Simulation summary

Formula & Symmetry & Case & Theory & Result \\
\hline
AuAgLa₃ & Cmcm, No. 63 & - & r2SCAN+D3(BJ)-ATM & near-Fermi-level density of states (DOS, window half-width ≈ 0.4 eV) 1.001 states/eV per atom; energy of mixing ΔE_mix (reference states: La₃Au₂ and La₃Ag₂, both in space group I4/mmm) -1.065 meV atom⁻¹ \\
L12 Ni3Fe & Pm-3m & In substituting for Ni, 4.17% In & r²SCAN & near-Fermi-level density of states (DOS, window half-width ≈ 0.4 eV) 0.671 states/eV per atom; electron spin polarization in an energy window around EF -59.30 %; net μ_spin per cell 39.87 μ_B; maximum atom-resolved spin moment 3.145 μ_B \\